First-principles data

palladium vacancy on the palladium-terminated (11-20) face of Pd2Si in the Fe2P structure, non-reconstructed surface, lowest-γ termination by DFT (r2SCAN) (remark: not checked against measurements; this ideal face wouldn't be stable in equilibrium; the crystal distorts easily, so it may depend on the cell) → modulus of the imaginary normal-mode frequency at the saddle-point configuration, jump along [001] 1.0 THz
reaction of adsorbed RhCl(PF3)2 with adsorbed H to give adsorbed Rh(PF3)2 and adsorbed HCl on Rh(111) pre-covered with 12.7 H atoms per nm², lateral cell area: 1.57 nm² by RPBE//rev-vdW-DF2 → activation barrier from reactants adsorbed at infinite separation 0.88 eV
gas-phase reaction SbCl2(NCO) → SbCl2 + NCO by a collision-limit estimate on CCSD(T)//PBE0-D3(BJ) (remark: not checked against measurements) → upper-bound log10 k(p→∞) at 200 °C, with k in s⁻¹ -17.6, upper-bound log10 k(p→∞) at 300 °C, with k in s⁻¹ -11.3, upper-bound log10 k(p→∞) at 400 °C, with k in s⁻¹ -7.0
a-MoO3 with 4.1 OH/nm² (Mo native oxide model), tetrakis(dimethylamido)hafnium adsorbed on a full inhibitor layer of acetic acid (bound by AcOH + OH* → C2H3O2* + H2O; 4.1 per nm²), less one molecule per cell,, slab cell with a surface area of 1.46 nm² by transition-state theory on rev-vdW-DF2//r2SCAN+rVV10 (remark: not checked against measurements; a structure isn't fully relaxed; its electronic state is in doubt; one patch of a glass that a learned potential made; the reference layer relaxed to a lower form; with estimated vibrations) → activation energy of non-dissociative desorption at 250 °C (Arrhenius) 1.20 eV, log10(k_des/s⁻¹) for molecular desorption at 150 °C 6.1, log10(k_des/s⁻¹) for molecular desorption at 250 °C 8.9, log10(k_des/s⁻¹) for molecular desorption at 350 °C 10.7
Mo monomer on Fe(100) by r2SCAN+rVV10 (remark: this method missed its lab check on barriers) → lowest hopping diffusion barrier 0.404 eV, activation energy for adatom exchange with a surface atom 0.739 eV
the reaction SiClOCH(CH2N(CH3)2)(CH3)* → SiOCH(CH2N(CH3)2)(CH3)* + Cl* on Ni-terminated δ-Ni2Si(100) (axes b < a < c) by harmonic transition-state theory on rev-vdW-DF2 (remark: this method missed its lab check on barriers; the barrier may be far too high, as the path may not begin at the reactant's lowest pose) → log₁₀ of the forward rate constant kf (s⁻¹) at 200 °C 8.0, log₁₀ of the forward rate constant kf (s⁻¹) at 300 °C 8.8, log₁₀ of the forward rate constant kf (s⁻¹) at 400 °C 9.4, log10 of the site-normalized backward rate constant in s⁻¹ at unit coverages, 300 °C 9.2
Ti2N [P42/mnm], Co migration by the vacancy mechanism, on Ti's site, paired with a vacancy of Ti by RPBE on r2SCAN geometries (remark: not checked against measurements; activation energies built on it missed their lab check) → migration energy for three-dimensional diffusion 2.23 eV, energy of the highest solute–vacancy exchange transition state above the lowest-energy solute–vacancy pair 1.72 eV
reaction WH(Cp)* → WH* + (Cp)* on W(110) by r2SCAN+rVV10//rev-vdW-DF2 (remark: the same calculation in rev-vdW-DF2 missed its lab check) → Ea from the adsorbed reactant 0.69 eV
a-SiO2 with an OH site density of 4.1 sites/nm², MoF6 adsorbed on a full inhibitor layer of acetic acid (bound by AcOH + OH* → C2H3O2* + H2O; 3.4 per nm²), less one molecule per cell,, 1.45 nm² supercell, gas pressure 10 Pa by transition-state theory on r2SCAN+rVV10 (remark: not checked against measurements; one patch of a glass that a learned potential made; the slab has a lower form; with estimated vibrations) → log10 of the equilibrium fractional coverage of the molecular (non-dissociated) precursor state at 400 °C, ignoring its reactions -10.1
Mo(110) with a terrace Cl density of 3.6 per nm², etch step *MoOCl2 + *Cl → MoOCl3(g) (the Mo is an adatom, and takes Cl from the terrace), A = 1.12 nm² per surface cell by r2SCAN+rVV10 (remark: not checked against measurements; the product is barely a minimum) → ΔEr for forming the adsorbed products, before they desorb 0.72 eV
aqueous complex-formation reaction Cu(H2O)4⁺ + C2H3N4⁻ = Cu(C2H4N4)(OH)⁰ + 3 H2O, ligand, in any protonation state: 3-amino-1,2,4-triazole by PBE0-D3(BJ)/SMD//B3LYP-D4 with no outer waters (remark: the same calculation in ωB97M-V/SMD missed its lab check; the method's mean absolute error on like measurements is 8.8 log units) → log stability constant (log₁₀ K) at 25 °C 18.1
gaseous SiFClI2, name: chlorofluorodiiodosilane by binary-encounter-Bethe (BEB) theory on Hartree-Fock orbitals with an ωB97M-V threshold (remark: not checked against measurements) → ionization rate constant Kiz for Maxwellian electrons at Te = 2 eV 4.9e-16 m³/s, ionization rate constant Kiz for Maxwellian electrons at Te = 3 eV 4e-15 m³/s, ionization rate constant Kiz for Maxwellian electrons at Te = 5 eV 2.5e-14 m³/s, ionization rate constant Kiz for Maxwellian electrons at Te = 10 eV 1.2e-13 m³/s
isolated neutral He–Mo atom pair, lowest-energy state found, with respect to the isolated atoms by scalar-relativistic MP2 (remark: not checked against measurements) → interaction potential at an internuclear distance of 1.3 Å 6.041 eV, interaction potential at an internuclear distance of 1.4 Å 4.247 eV, interaction potential at an internuclear distance of 1.5 Å 2.910 eV, interaction potential at an internuclear distance of 1.6 Å 2.041 eV, interaction potential at an internuclear distance of 1.8 Å 1.094 eV, interaction potential at an internuclear distance of 2 Å 0.652 eV
tetragonal Ta3B2 [P4/mbm, tetragonal] by r2SCAN + SOC + Boltzmann transport (remark: the same calculation in r2SCAN missed its lab check) → ρph along the a axis at 295 K 12.0 micro-ohm cm, ρph along the c axis at 295 K 6.81 micro-ohm cm, ρph,avg at 295 K (average over directions) 9.57 micro-ohm cm
second transition state in the aqueous cleavage of the B-O bond of B(OH)2-OSi(OH)3 (a cluster model of borosilicate glass) by HO2⁻ (keeping its O-O bond), 3 further explicit waters, etchant at 1 mol/L, associative path; at this point: B-O breaks by B3LYP-D4/C-PCM → d(B–O) for the bond to the leaving group 2.101 Å, modulus of the imaginary frequency ωi 204 1/cm
B2 ScCd [Pm-3m], r2SCAN structure by r2SCAN + SOC + Boltzmann transport with a constant mean free path (remark: not checked against measurements) → orbital magnetoresistance with the field perpendicular to the current (three-axis average, field × mean free path = 100 T nm) 0.87 %, orbital magnetoresistance with the field perpendicular to the current (three-axis average, field × mean free path = 1000 T nm) 21 %, three-axis-averaged longitudinal orbital magnetoresistance at Bλ = 100 T·nm 0.11 %, three-axis-averaged longitudinal orbital magnetoresistance at Bλ = 1000 T·nm 2.9 %